Computed values

r2SCAN+SOC predicts that NbFeP (Pnma) (remark: The undoped crystal's own electrons and holes change the coefficient by 10 μV/K or more up to 10²¹ per cm³ at 300 K, up to 10²¹ at 600 K and up to 10²¹ at 900 K, and the second set's often at heavier doping and lower temperature too. Those values, of which some even have their sign reversed, hang on the overlap, and on giving electrons and holes the same relaxation time. r2SCAN can close a real gap) has an intrinsic a-axis thermopower at room temperature of -2 μV K⁻¹, an intrinsic a-axis thermopower at 600 K of -2 μV K⁻¹, an intrinsic a-axis thermopower at 900 K of -1 μV K⁻¹, a thermoelectric power of the undoped crystal parallel to the b axis at room temperature of -11 μV K⁻¹, a thermoelectric power of the undoped crystal parallel to the b axis at 600 K of -16 μV K⁻¹ and a thermoelectric power of the undoped crystal parallel to the b axis at 900 K of -14 μV K⁻¹. HSE06+SOC gives free holes in Ag2Al2TeSe3 (C2) a Seebeck coefficient α for a doping density of 1e+18/cm³ at room temperature of 472 μV K⁻¹, a Seebeck coefficient α for a doping density of 1e+19/cm³ at room temperature of 285 μV K⁻¹, a Seebeck coefficient α for a doping density of 1e+20/cm³ at room temperature of 152 μV K⁻¹ and a Seebeck coefficient α for a doping density of 1e+21/cm³ at room temperature of 82 μV K⁻¹. r2SCAN+SOC predicts that BiCuSnS4 (Imma) (remark: The undoped crystal's own electrons and holes change the coefficient by 10 μV/K or more up to 10²⁰ per cm³ at 300 K, up to 10²⁰ at 600 K and up to 10²¹ at 900 K, and the second set's often at heavier doping and lower temperature too. Those values, of which some even have their sign reversed, hang on the overlap, and on giving electrons and holes the same relaxation time. r2SCAN can close a real gap. HSE06 gives these bands a gap of 0.29 eV) has a S (undoped, τ ∝ 1/DOS, 300 K) of -74 μV K⁻¹, a S (undoped, τ ∝ 1/DOS, 600 K) of -56 μV K⁻¹ and a S (undoped, τ ∝ 1/DOS, 900 K) of -66 μV K⁻¹. r2SCAN+rVV10 predicts that Mg2MnSe3 (Imm2) has a mean atomic volume of 25.6 Å³/atom. r2SCAN gives Sr2InAlS5 (Cmc21) a spontaneous polarisation of 34.8 μC/cm2, a barrier height for polarisation switching, upper bound of 158 meV per atom, a polar double-well depth (upper bound) of 141 meV per atom, an intrinsic coercive field Ec (upper bound) of 79.5 MV/cm and a total-energy difference E(nonpolar reference) − E(polar) of 141 meV per atom. r2SCAN gives NbOF3 (P212121) (remark: signs depend on the cell's orientation) a lattice contribution to the linear electro-optic coefficient r63 of 2.47 pm/V, a lattice contribution to the linear electro-optic coefficient r52 of 1.34 pm/V and a lattice contribution to the linear electro-optic coefficient r41 of 1.06 pm/V. r2SCAN and HSE06 gives Ba5Os3O15Cl (P63cm) a largest longitudinal piezoelectric stress constant of 0.23 C/m², a max. longitudinal piezo coefficient d of 4.2 pC/N, a maximum shear piezoelectric response d_shear of 9.0 pC/N, a magnitude of the hydrostatic piezoelectric coefficient dh of 0.9 pC/N, a highest longitudinal piezoelectric coefficient g of 45.7 mV m/N and a (k_t²)_max of 0.7 %. r2SCAN+rVV10 predicts that Cu3TaTe4 (P-43m) (600 K) has a Λ_median of heat-carrying phonons of 41 nm, a thermal-conductivity-weighted median phonon group velocity of 1.6 km s⁻¹ and a κ-weighted median phonon relaxation time of 22 ps.